Compound & Space group & Theory & r2SCAN electron mean free path at 300 K [nm] \\
\hline
hexagonal titanium beryllium boride (Ti$_3$BeB$_5$) & P-62m & phonons alone in r²SCAN, at 300 K & 19.2 \\